| Compound | Space group | Theory | Spin magnetisation [T] |
|---|---|---|---|
| Co₂VGe | Fm3̄m | r2SCAN + spin-orbit coupling | 0.75 |